Crystal, Symmetry, Case, Functional, Result, measured
rhombohedral Sr2CdBr6, "R-3m, No. 166", -, vdW-DF3-opt2, net magnetic moment μ 0.00 μB/atom, -
rhombohedral RbBiTe2, "R-3m, No. 166", -, PBE, mass density 5.71 g/cm^3; energy relative to the most stable decomposition products -52 meV per atom; cohesive energy of the solid 2.65 eV per atom, -
Ag3Al2Te4I, I-4m2, -, DD-RSH-CAM with spin-orbit coupling, calculated band gap 1.69 eV, -
Hf2Mn4Si3, Amm2, -, r²SCAN, volume 14.8 Å^3/atom, -
ThB6, Pm-3m, -, r²SCAN, net magnetic moment μ 0.00 μB/atom, -
monoclinic MgH2P2O5, "C2, No. 5", -, PBE, volume 25.0 Å^3/atom, -
hexagonal CaMg2, "P6/mmm, No. 191", NM calculation, PBE, formation energy -0.05 eV per atom, "CaMg2 (C14 Laves, P63/mmc): formation enthalpy -42 kJ/mol"
trigonal BaNi4O8, "P-3m1, No. 164", -, r2SCAN+U, maximum local moment m_max 1.63 Bohr magnetons; saturation magnetisation μ_0M_s 0.00 T; min(E_non-FM) − E_FM -4 meV per magnetic atom, -
monoclinic RhAs2O6, "C2/m, No. 12", -, r²SCAN, net magnetic moment μ 0.00 μB/atom, -
orthorhombic AuGaBi, "Cmce, No. 64", -, r²SCAN, mass density 11.27 g/cm^3; energy relative to the most stable decomposition products 92 meV per atom; cohesive energy of the solid 2.90 eV per atom; density of states at the Fermi energy 0.41 per eV per atom, -
monoclinic Na2Fe3O6, "C2/m, No. 12", -, r2SCAN+U, formation energy -1.65 eV per atom, -
hexagonal KCr3Te3, "P63/m, No. 176", -, PBE, volume 25.2 Å^3/atom, -
V5AlB2, I4/mcm, -, r²SCAN, calculated band gap 0.00 eV, -
AgSiBO4, R-3m, -, HSE06, calculated band gap 3.97 eV, -
monoclinic NaGaH3, "C2/m, No. 12", -, r²SCAN, mass of H2 liberated in step 1 per unit mass of starting material 2.37 %, -
Cs3LiSi5, P4mm, -, HSE06, calculated band gap 1.38 eV, -